Computed values

We ran rev-vdW-DF2 on the reaction SiIN(C(CH3)(NCH3))(CH3)* → SiN(C(CH3)(NCH3))(CH3)* + I* on Sc/Si-terminated ScSi(010) (axes c < a < b) (remark: the barrier may be far too high, as the path may not begin at the reactant's lowest pose) and found that its d(Si–I) at the transition state for the bond being cleaved is 3.05 angstrom, its abs(ν<sub>imag</sub>) at the TS, rigid slab is 20 cm^-1, its net charge on the adsorbate at the saddle point (Bader partitioning) is -1.93 e and its zero-point vibrational energy correction to the forward reaction barrier is -0.06 eV. When an interstitial O2 molecule in amorphous InGaZnO4 of low density (4.75 g/cm³) (at a site beside a void where it rests at charge 0 as a triplet O2 molecule, with O bonded to no metal, and O bonded to Zn at 2.49 Å, Fermi level at the conduction band minimum, against O2 gas) is calculated with DFT-HSE06 (remark: a learned potential made the glass; not checked against measurements, and a related check on crystals missed; without dispersion; one site in one model), the formation energy in charge state 0 is -0.02 eV, the formation energy in charge state -1 is -0.61 eV and the formation energy in charge state -2 is -0.38 eV. When an inhibitor layer of pyrrole (bound by pyrrole + OH* → C4H4N* + H2O) on amorphous SiO2 with 4.1 OH per nm² (1.45 nm² cell) is calculated with r²SCAN+rVV10 (remark: this method missed its lab check on layers' densities and losses; one patch of a glass that a learned potential made; the slab has a lower form; this layer may not form), the reaction energy per newly adsorbed molecule as the surface density rises from 0 to 0.7 molecules/nm² is 0.33 eV, the reaction energy per newly adsorbed molecule as the surface density rises from 0.7 to 1.4 molecules/nm² is 0.42 eV and the reaction energy per newly adsorbed molecule as the surface density rises from 1.4 to 2.1 molecules/nm² is 0.61 eV. When a single Mo adatom on W(110) with Ir in a quarter of its top layer is calculated with RPBE (remark: not checked against measurements; the added element's arrangement is assumed), the lowest-barrier direction's hop activation energy is 1.169 eV. When a Zn atom (bonded to 4 O; 3.15 Å from the defect) at interstitial H (charge -1; as a hydroxyl; nearest metals Zn at 2.3 Å, Zn at 2.5 Å, Zn at 2.6 Å, In at 2.7 Å and Zn at 3.0 Å) in amorphous In-Zn mixed oxide with a molar In-to-Zn ratio of 1:3 is calculated with DFT-r2SCAN (remark: not checked against measurements; a learned potential made the glass; it may ionize in a larger cell; metals trap two of the electrons, and in HSE06 such forms are almost never as stable as charge +1; without the cell's charged background, about 0.2 eV higher per unit of positive charge; with the core hole its sign may differ), the Zn 1s BE shift (initial state only) vs. mean Zn BE of the defect-free film is -0.22 eV and the initial-state contribution to the Zn 1s binding energy shift, referenced to the same atom with no defect present is -0.20 eV. When the reaction Al* + 3 F* + C2H6(g) → Al vacancy + AlF2(C2H5)(g) + HF(g) at a top Al atom (originally bonded to 4 F and 2 O) on a-AlOF (on a reconstructed surface, cell area 1.39 nm²) is calculated with HSE06-D3(BJ)//r²SCAN+rVV10 (remark: r2SCAN+rVV10 missed its lab check on which materials etch; one site of one small amorphous model), the overall energy of reaction per atom etched is 7.01 eV. When the gas-phase ion-pair formation e⁻ + GaPhCl2 → GaCl2⁻ + Ph⁺ + e⁻ is calculated with ωB97M-V//ωB97X-D3(BJ) (remark: not checked against measurements), the E<sub>th</sub> (thermochemical, 0 K) is 8.64 eV. When the gas-phase reaction B(tBu)Cl2 → BHCl2 + Me2C=CH2 is calculated with CCSD(T)//PBE0-D3(BJ) (remark: the same calculation in ωB97M-V missed its lab check), the enthalpy of activation, ΔH‡, at T = 298 K for one step is 175.8 kJ/mol. We ran PBEsol + a Boltzmann size-effect model on Ta<sub>2</sub>Si (I4/mcm) (orientation-averaged, single crystal, diffuse surface scattering (p = 0)) (remark: not checked against measurements; its bulk resistivity comes from a calculation that missed its lab check) and found that its 295 K resistivity of a 5 nm-thick film is 56.0 micro-ohm cm, its 295 K resistivity of a 10 nm-thick film is 46.9 micro-ohm cm, its 295 K resistivity of a 20 nm-thick film is 42.3 micro-ohm cm and its 295 K resistivity of a 50 nm-thick film is 39.7 micro-ohm cm. When the elementary step CH<sub>3</sub>NHCH<sub>2</sub>* + * → CH<sub>3</sub>NHCH* + H* on Rh(111) is calculated with rev-vdW-DF2, the d(C–H) at the transition state for the bond being cleaved is 1.55 angstrom, the abs(ν<sub>imag</sub>) at the TS, rigid slab is 790 cm^-1, the net charge on the adsorbate at the saddle point (Bader partitioning) is -0.03 e and the zero-point vibrational energy correction to the forward reaction barrier is -0.16 eV. We ran RPBE on an adsorbed gold cluster of 6 atoms on clean distorted cubic TaN(100) (lowest-energy geometry found, no chemical reaction with the support) (remark: the same calculation in r2SCAN+rVV10 missed its lab check; the thin slab's layers came apart, and that gain counts as binding; a cluster reacted with the surface in this method; a soft, vacancy-free slab, unlike the real crystal) and found that its energy gain per atom on clustering of isolated adatoms (positive if clustering is favourable) is 0.23 eV, its E<sub>f</sub>/atom, referenced to the bulk metal is -0.11 eV, its per-atom atomisation energy of the adsorbed cluster into gas-phase atoms, leaving the clean slab is 2.56 eV and its fragmentation energy into adsorbed clusters of 3 and 3 atoms is 0.91 eV. We ran r²SCAN-D4//ωB97X-D3(BJ) on the gas-phase dissociative ionization e⁻ + Se(NMe2) → Se + NMe2⁺ + 2 e⁻ (remark: not checked against measurements; a ground state's spin is unsure; the ion is taken intact, though it has a lower isomer) and found that its E<sub>th</sub> (thermochemical, 0 K) is 11.07 eV.